Formula & Space group & System & Method & Remark & Result \\
\hline
alpha-GaN & - & Co-for-Ga substitution (Co$_\text{Ga}$), overall spin moment 4 μB when the defect charge is 0, 3 μB when it is -1 & hybrid DFT (HSE06) & such values missed their lab check & relaxation energy in charge state 0, from the equilibrium geometry of charge state -1 0.51 eV; Huang-Rhys parameter for charge state 0, from the relaxed geometry of charge state -1 7.3; ħΩ (charge 0, 0/-1 configuration coordinate) 64 meV; relaxation energy in charge state -1, from the equilibrium geometry of charge state 0 0.51 eV; Huang-Rhys parameter for charge state -1, from the relaxed geometry of charge state 0 7.4; ħΩ (charge -1, 0/-1 configuration coordinate) 62 meV \\
Sn(OH)$_4$(H$_2$O)$_2$ + C$_2$H$_2$O$_4$ = Sn(C$_2$O$_4$)(OH)$_2$(H$_2$O)$_2$ + 2 H$_2$O (aqueous) & - & ligand, in any protonation state: oxalate & ωB97M-V/SMD//B3LYP-D4 with 12 explicit outer waters plus a DLPNO-CCSD(T) correction found without them & not checked against measurements, and ωB97M-V/SMD's mean absolute error on binding constants is 1.8 log units & log10(K$_{eq}$) at T = 25 °C 8.7 \\
ZnO(10$\bar{1}$0) (wurtzite, P6_3mc, bare surface) & - & ligand transfer O* + Htfac → O-H* + tfac* (tfac = trifluoroacetylacetonate), which hands tfac to a top Zn atom (originally bonded to 3 O), 1.34 nm² supercell & HSE06-D3(BJ)//r²SCAN+rVV10 & not checked against measurements & adsorption energy E$_{ads}$ prior to reaction, with negative values for exothermic adsorption -1.27 eV; ΔE from the separated reactants to the product -2.04 eV; reaction energy (from the separated reactants to the product, in the surface's lowest form found) -2.36 eV \\
F on O's site in amorphous In-Ga-Zn oxide (In:Ga:Zn = 5:1:6) & - & at an O site originally bonded to In at 2.03 Å, Zn at 2.05 Å, In at 2.09 Å, Zn at 2.44 Å, Fermi level at the conduction band minimum, against ½F2 and ½O2 & DFT (r2SCAN) & a learned potential made the glass; not checked against measurements; one site in one model; in a larger cell the conduction band may take its electrons & ΔE$_f$ (charge -1) 0.43 eV \\
short-circuited metal-insulator-metal stack (metal: Rh(111), insulator: wurtzite Al$_{0.67}$Sc$_{0.33}$N(0001)) & - & 8 cation layers thick, ordered alloy with minority cations in zigzag chains, fcc Rh strained to match the film, abrupt interfaces, single domain & LDA on r²SCAN+rVV10 geometries & the same calculation in HSE06 missed its lab check & electron barrier height for polarization directed away from the interface 1.41 eV; electron barrier height for polarization directed toward the interface 1.49 eV; hole SBH at the interface on the tail side of the polarization vector 1.35 eV; Schottky barrier for holes Φ$_{Bp}$ (P toward the contact) 1.27 eV \\
gaseous TiCl3(OiPr) & - & name: trichloro(isopropoxo)titanium & B2GP-PLYP-D3(BJ)//ωB97X-D3(BJ) & not checked against measurements; an electronic state is unsure & ionization energy without geometry relaxation 11.09 eV \\
amorphous SiO$_2$ with 4.1×10¹⁴ OH/cm² & - & MoCl5 adsorbed on a full inhibitor layer of 1,2,4-triazole (bound by triazole + OH* → C2H2N3* + H2O; 3.4 per nm²), surface cell area 1.45 nm² & rev-vdW-DF2//r²SCAN+rVV10 & not checked against measurements; one patch of a glass that a learned potential made; the slab has a lower form & E$_{ads}$ of the molecule (negative = bound) -1.34 eV \\
native oxide of tungsten, modeled as amorphous WO$_3$ with 4.1 OH per nm² & - & MoO2Cl2 adsorbed on a full inhibitor layer of butanethiol (bound by BuSH + OH* → C4H9S* + H2O; 4.1 per nm²), at a gas pressure of 10 Pa, in a 1.46 nm² simulation cell & transition-state theory on HSE06-D3(BJ)//r²SCAN+rVV10 & not checked against measurements; one patch of a glass that a learned potential made; with estimated vibrations & common logarithm of the fraction of sites occupied by the intact molecule at equilibrium at 400 °C, disregarding reactions -7.3 \\
cubic ZrO$_2$ (111) slab model (space group P$\bar{4}$3m, 5 cation layers, no substrate) & - & clean surface, symmetry-constrained & one-shot HSE06 on r²SCAN+rVV10 orbitals and geometries & not checked against measurements & energy of the parent bulk crystal relative to the bulk monoclinic (P21/c) phase 126.6 meV per cation \\
amorphous In$_2$O$_3$ capped with amorphous HfO$_2$ & - & In atom (bonded to 4 O at 2.06 to 2.31 Å and 1 N at 2.13 Å; bonded to the added N; 2.4 Å into the amorphous In2O3 from the interface) at an O vacancy with added NH (charge +2; 1.3 Å into the amorphous In2O3 from the interface) in a stack & r²SCAN ΔSCF on HSE06 geometries & atoms' shifts narrowly missed their lab check; one small model of the interface; includes a wider rearrangement of the stack & In 3d binding energy shift relative to the average inside the defect-free amorphous In$_2$O$_3$ -0.01 eV \\
GeNbNi & Pnma, orthorhombic & r2SCAN-relaxed structure, b < a < c & LAK + Boltzmann transport with a constant mean free path & not checked against measurements & transverse orbital magnetoresistance Δρ/ρ at Bλ = 100 T nm (averaged over three axes) 2.1 %; transverse orbital magnetoresistance Δρ/ρ at Bλ = 1000 T nm (averaged over three axes) 43 %; three-axis-averaged longitudinal orbital magnetoresistance at Bλ = 100 T·nm 1.3 %; three-axis-averaged longitudinal orbital magnetoresistance at Bλ = 1000 T·nm 22 % \\
amorphous In-Ga-Zn oxide (In:Ga:Zn = 3:1:2) & - & In atom (bonded to 5 O; 3.74 Å from the defect) at an O vacancy holding two H (charge +2; as one H on metal and a hydroxyl; the missing O was bonded to 2 In and 1 Ga; nearest metals In at 2.1 Å, In at 2.4 Å, Ga at 2.4 Å, Ga at 3.2 Å and Zn at 3.5 Å) & DFT (r2SCAN) & not checked against measurements; a learned potential made the glass; without the cell's charged background, about 0.2 eV higher per unit of positive charge; with the core hole its sign may differ & ΔE$_B$(In 1s, initial state) with respect to the pristine-film In average 0.29 eV; initial-state contribution to the In 1s binding energy shift, referenced to the same atom with no defect present 0.11 eV \\
F_O defect in a-In-Ga-Zn-O with a cation ratio of In:Ga:Zn = 4:2:3 & - & - & HSE06 (relaxed in HSE06) & a learned potential made the glass; not checked against measurements; the sites that gave a value needn't be typical & site-to-site standard deviation of the oxygen vacancy filling energy (from ½F$_2$, charge +2 → +1, E$_F$ at the conduction band minimum) 0.32 eV \\
electron-attachment-induced fragmentation of vapor-phase TiCl$_2$Br$_2$ into TiClBr$_2$⁻ and neutral Cl & - & - & B2GP-PLYP-D3(BJ)//ωB97X-D3(BJ) & not checked against measurements & thermochemical threshold at 0 K 1.95 eV \\
GaInO$_4$Zn & P2/m, monoclinic & vacancy-vacancy pair (V$_\text{O}$–V$_\text{In}$), ordered-cation model, In site coordinated by 6 O at 2.19 Å on average and O site by 3 In and 1 Zn at 2.12 Å on average, total magnetization 1 μB (q = 0) and 0 μB (q = -1) & DD-r²SCAN + one-dimensional multiphonon theory with HSE06 coupling & from an extrapolated curve; near or past the s-wave limit, so it only shows fast capture; such values missed their lab check badly, and real capture can be far faster & σ$_p$(T = 300 K) for direct multiphonon capture of a hole at a defect of charge -1 1.1e-14 cm² \\
the gas-phase dissociation NbF5(PH3)⁺ (in loosely held pieces) → NbF4(PH3) + F⁺ & - & - & ωB97M-V//ωB97X-D3(BJ) & not checked against measurements; DFT may falsely share the charge between the ion's pieces & dissociation energy at 0 K 12.94 eV \\
gas-phase silylation Cu(acac)2 + Si2H6 → Cu(SiH3)(acac) + SiH3OC(CH3)(CHC(CH3)(O)) & - & acac: acetylacetonate & ωB97M-V//ωB97X-D3(BJ) & - & Eckart tunnelling correction κ for the highest-energy TS at 100 °C 1; Eckart tunnelling correction κ for the highest-energy TS at 200 °C 1; Eckart tunnelling correction κ for the highest-energy TS at 300 °C 1; Eckart tunnelling correction κ for the highest-energy TS at 400 °C 1 \\
NF3 adsorbed on a free monolayer of h-BN & - & coverage 0.74 per nm², intact & HSE06-D3//r²SCAN+rVV10 & not checked against measurements & adsorption energy (negative if bound) -0.11 eV \\
bare ruthenium(0001) & - & reaction Si(nPr)Cl3 → SiC3H7Cl* + Cl* + Cl* (in which further bonds part too; Si(nPr)Cl3 = trichloro(propyl)silane), surface cell area 1.01 nm² & r²SCAN+rVV10 & this method missed its lab check on barriers & activation energy from the adsorbed state 0.38 eV; transition-state energy relative to the separated reactants -0.73 eV \\
unsupported 6-cation-layer (010) slab cleaved from ferroelectric o-Hf$_{0.5}$Zr$_{0.5}$O$_2$ (Pca21) & - & pristine surfaces, applied biaxial strain +3%, c-axis polarization, Hf and Zr occupying alternate cation planes & HSE06 on r²SCAN+rVV10 geometries & this method missed its lab check; the k-mesh can miss a band edge & average bulk-referenced IP of the two surfaces 8.69 eV \\
O-vacancy defect in a-In-Ga-Zn-O of metal composition In:Ga:Zn = 1:3:2 (atomic) & - & E$_F$ at CBM, ½O$_2$ as reference state, 168-atom structure no. 4 & HISS & a learned potential made the glass; not checked against measurements; corrected for the glass's own relaxation & formation energy at the most stable site in charge state +2 3.33 eV; formation energy at the most stable site in charge state 0 2.48 eV \\
one W atom on free-standing monolayer h-BN with a single B vacancy & - & where it lands & r²SCAN+rVV10 & - & W Bader charge 1.48 e; Hirshfeld magnetic moment of W 2.52 μ_B; total spin moment M$_{tot}$ 3 μ_B; shortest tungsten–nitrogen distance 1.93 Å \\
gas-phase ligand exchange Rh(acac)3 + BH3 → RhH(acac)2 + BH2OC(CH3)(CHC(CH3)(O)) & - & acac: acetylacetonate & PBE0-D3(BJ)//ωB97X-D3(BJ) & not checked against measurements & H(TS) − ΣH(isolated starting reactants) at 298 K for step 1 of 2 on the singlet path -1.4 kJ/mol \\
otherwise clean Si(001)-2×1, with one Sn atom in the nearest like top site that isn't bonded to the site & - & reaction Cl* + H* → HCl(g) (recombinative desorption) at neighbouring atoms of two dimers in one row (Si-Cl and Si-H), 2.36 nm² cell & r²SCAN+rVV10 & not checked against measurements; a state with two lone dangling bonds may have a lower, spin-polarized form & reaction energy ΔE$_r$ to the isolated products 2.76 eV; ΔE(ads. products), pre-desorption reaction energy 2.37 eV; product desorption energy 0.39 eV \\